Formula  Symmetry  Method  K0 [GPa]  observed
cubic Mn  #225  LDA  332  Mn (I-43m): bulk modulus 118 GPa (293 K)